formula; space group; theory; result
monoclinic AgBr3Pb; No. 6; MACE-MPA-0 (machine-learned potential); ΔHf -0.84 eV per atom
rhombohedral As2In4NP; No. 160; DFT-PBEsol; "c33 127.8 GPa; c44 23.95 GPa; Poisson's ratio from the Hill-averaged bulk and shear moduli 0.329; Vickers hardness (empirical model) 3.855 GPa; aggregate compressional wave velocity VP 4.216 km s⁻¹; polycrystalline transverse sound velocity 2.128 km s⁻¹"
monoclinic zirconium(IV) bromide; No. 13; HSE06+D3; calculated Eg 4.03 eV
orthorhombic CdMg2O8Ti2Zn; No. 44; DFT-r2SCAN; hole conductivity effective mass (directional harmonic mean) 0.962 m_0